First-principles data

hydroxylated monoclinic ZrO2(-111), with 4.5 bridging OH per nm², Cl atom (bonded to B; accepting an H bond from O) of intact adsorbed BCl3, coverage 0.75 per nm² | r²SCAN+rVV10 (remark: a bond of the surface opens) | interatomic distance between bonded Cl and B atoms 1.89 angstrom | accepted H-bond length (H···acceptor, O donor) 2.32 angstrom | height relative to the topmost heavy atom of the surface before adsorption 1.2 angstrom